V_O in RbTmP4O12 in P2_1/c, #14 (reduced coordinates (0.16, 0.71, 0.1), position 4e) was studied in DD-RSH-CAM (remark: 4f levels left out), where its (-/2-) charge transition level above the VBM equals 8.73 eV and its (-/2-) charge transition level below the CBM equals 1.57 eV.

Within r2SCAN+U, a random substitutional alloy of In2V0.5Ti0.5O5 in Pnma, #62 is found to have a heat of formation of -2.3 eV per atom.

Al_Y-Al_Y in cubic yttrium(III) oxide was studied in PBE0 (remark: the host may rearrange around Al_Y–Al_Y(+2)), where its E_bind ((Al_Y-Al_Y)^{2+} from Al_Y^{+} + Al_Y^{+}, positive if bound) equals 0.67 eV.

A neutral Se vacancy in Nd2O2Se in P-3m1 (Se-rich) was studied in DFT (r2SCAN), where its unrelaxed defect formation energy equals 4.86 eV and its ΔM_tot (excluding 4f moments) equals 0.0 μ_B.

Zr on Y's site in Y2OS2 in P21/c (site 4e at 0.08 0.14 0.32, in the growth that favours it most) was studied in r2SCAN with HSE06 band edges (remark: further charges may be stable), where its formation energy for E_F in the middle of the band gap equals -0.29 eV.

Within r2SCAN+rVV10, the MgHgZn2Se4 (001) surface in I-42m, #121 (top layer a half layer of Zn, then 2 Se, from the bulk band edges) is found to have an E_vac − E_VBM of 5.8 eV.

The (101) surface of CaPtSn in Pnma (ending in Ca over Pt, Ca and Sn) was studied in DFT (r2SCAN), where its mean in-plane tensile surface stress equals 0.7 N/m.

Within hybrid DFT (HSE06), the ScSbTe3 (102) surface in Pnma, #62 (top layer Te, then Sc, from the bulk band edges) is found to have an EA of 4.1 eV.